First-principles data

a 4-layer stack of H-MoTe2 in AbA CaC AbA BaB stacking, sites lettered from the bottom, anions in capitals by optB86b-vdW (remark: not checked against measurements) → in-plane lattice constant held at the single-layer value 3.518 Å, binding energy per pair of adjacent layers 25.29 meV/Å^2, Δφ (electrostatic potential in vacuum, above minus below) -0.3 mV, perpendicular 2D polarization P_⊥ (positive from bottom to top) -0.003 pC/m
3-layer WS₂ structure ordered AbA, CaC, AcA from bottom to top, sites lettered from the bottom, anions in capitals by rev-vdW-DF2 (remark: not checked against measurements) → in-plane lattice constant held at the single-layer value 3.170 Å, binding energy per pair of adjacent layers 22.60 meV/Å^2, Δφ (electrostatic potential in vacuum, above minus below) 61.1 mV, perpendicular 2D polarization P_⊥ (positive from bottom to top) 0.541 pC/m
antiparallel bilayer of GaSe-type AlS on H-MoTe2 sliding from AbA BaaB to AbA CbbC stacking, sites lettered from the bottom, anions in capitals, strained to a common lattice by optB86b-vdW (remark: not checked against measurements) → lattice constant a 3.540 Å, change in the electrostatic potential jump, upper minus lower vacuum 42.9 mV, 2D ferroelectric polarization (half the magnitude of the out-of-plane dipole change per area on switching) 0.190 pC/m
stack of α-In2Se3-type Ga2Se3 (fourfold side down), α-In2Se3-type Ga2Se3 (fourfold side up) and α-In2Se3-type Ga2Se3 (fourfold side down) (bottom to top) in AbBcA BcAaB AbBcA stacking, sites lettered from the bottom, anions in capitals by r²SCAN+rVV10 (remark: not checked against measurements) → in-plane lattice constant held at the single-layer value 3.776 Å, magnitude of the electrostatic potential step across a lone α-In2Se3-type Ga2Se3 layer on this lattice 1.285 V, binding energy per pair of adjacent layers 16.30 meV/Å^2, Δφ (electrostatic potential in vacuum, above minus below) -1286.4 mV, perpendicular 2D polarization P_⊥ (positive from bottom to top) -11.39 pC/m
a parallel bilayer of BN sliding from Ab Bc to Ab Ca stacking, sites lettered from the bottom, anions in capitals by rev-vdW-DF2 (remark: not checked against measurements) → in-plane lattice constant held at the single-layer value 2.509 Å, change in the electrostatic potential jump, upper minus lower vacuum -266.9 mV, 2D ferroelectric polarization (half the magnitude of the out-of-plane dipole change per area on switching) 1.181 pC/m, 2D elastic tensor component C11 of one layer 290.0 N/m, 2D elastic tensor component C12 of one layer 63.8 N/m
AbA-BcB-AbA-BaB-AcA-stacked 5-layer MoS₂, sites lettered from the bottom, anions in capitals by rev-vdW-DF2 (remark: not checked against measurements) → in-plane lattice constant held at the single-layer value 3.163 Å, binding energy per pair of adjacent layers 22.68 meV/Å^2, Δφ (electrostatic potential in vacuum, above minus below) -63.0 mV, perpendicular 2D polarization P_⊥ (positive from bottom to top) -0.558 pC/m
3-layer WSe₂ structure ordered AbA, CaC, AcA from bottom to top, sites lettered from the bottom, anions in capitals by LDA (remark: not checked against measurements) → in-plane lattice constant held at the single-layer value 3.252 Å, Δφ (electrostatic potential in vacuum, above minus below) 65.9 mV, perpendicular 2D polarization P_⊥ (positive from bottom to top) 0.583 pC/m
bilayer of MoSSe (S-Mo-Se from the bottom) sliding from AbA BaB to AbA CbC stacking, sites lettered from the bottom, anions in capitals by r²SCAN+rVV10 → in-plane lattice constant held at the single-layer value 3.236 Å
bilayer InSe (parallel, AbbA BccB → AbbA CaaC sliding), sites lettered from the bottom, anions in capitals by rev-vdW-DF2 (remark: not checked against measurements) → in-plane lattice constant held at the single-layer value 4.035 Å, change in the electrostatic potential jump, upper minus lower vacuum 19.0 mV, 2D ferroelectric polarization (half the magnitude of the out-of-plane dipole change per area on switching) 0.084 pC/m, 2D elastic tensor component C11 of one layer 51.9 N/m, 2D elastic tensor component C12 of one layer 13.9 N/m
a parallel bilayer of HfSe2 on ZrSe2 sliding from AbC AbC to AbC BcA stacking, sites lettered from the bottom, anions in capitals, strained to a common lattice by optB86b-vdW (remark: not checked against measurements) → lattice constant a 3.745 Å, change in the electrostatic potential jump, upper minus lower vacuum -27.7 mV, 2D ferroelectric polarization (half the magnitude of the out-of-plane dipole change per area on switching) 0.123 pC/m
an antiparallel bilayer of GaSe sliding from AbbA BaaB to AbbA CbbC stacking, sites lettered from the bottom, anions in capitals by optB86b-vdW (remark: not checked against measurements) → in-plane lattice constant held at the single-layer value 3.773 Å
a parallel bilayer of CdBr2 on InSe sliding from AbbA BcA to AbbA CaB stacking, sites lettered from the bottom, anions in capitals, strained to a common lattice by optB86b-vdW (remark: not checked against measurements) → lattice constant a 4.002 Å, change in the electrostatic potential jump, upper minus lower vacuum 15.2 mV, 2D ferroelectric polarization (half the magnitude of the out-of-plane dipole change per area on switching) 0.067 pC/m
2L-PtSe₂ (antiparallel, AbC AcB → AbC BaC sliding), sites lettered from the bottom, anions in capitals by LDA (remark: not checked against measurements) → in-plane lattice constant held at the single-layer value 3.679 Å, change in the electrostatic potential jump, upper minus lower vacuum -219.3 mV, 2D ferroelectric polarization (half the magnitude of the out-of-plane dipole change per area on switching) 0.971 pC/m, activation energy for interlayer sliding 36.81 meV per unit cell, interlayer slip barrier per unit interface area 3.141 meV/Å^2, maximum lateral force per unit area during interlayer sliding 756 MPa
2L-HfSe₂ (antiparallel, AbC AcB → AbC BaC sliding), at -4% biaxial strain, sites lettered from the bottom, anions in capitals by optB86b-vdW (remark: not checked against measurements) → strained lattice constant a (fixed at the isolated layer's value at this strain) 3.579 Å, 2D elastic tensor component C11 of one layer 87.5 N/m, 2D elastic tensor component C12 of one layer 23.7 N/m
stack of α-In2Se3-type In2S3 (fourfold side up), α-In2Se3-type In2S3 (fourfold side down) and α-In2Se3-type In2S3 (fourfold side up) (bottom to top) in AcBbA BcCaB CbAaC stacking, sites lettered from the bottom, anions in capitals by optB86b-vdW (remark: not checked against measurements) → in-plane lattice constant held at the single-layer value 3.882 Å, binding energy per pair of adjacent layers 19.42 meV/Å^2, Δφ (electrostatic potential in vacuum, above minus below) 1469.5 mV, perpendicular 2D polarization P_⊥ (positive from bottom to top) 13.011 pC/m
3-layer stack of GaS in AbbA CaaC AbbA stacking, sites lettered from the bottom, anions in capitals by rev-vdW-DF2 (remark: not checked against measurements) → in-plane lattice constant held at the single-layer value 3.600 Å, binding energy per pair of adjacent layers 15.86 meV/Å^2, Δφ (electrostatic potential in vacuum, above minus below) 0.0 mV, perpendicular 2D polarization P_⊥ (positive from bottom to top) 0.000 pC/m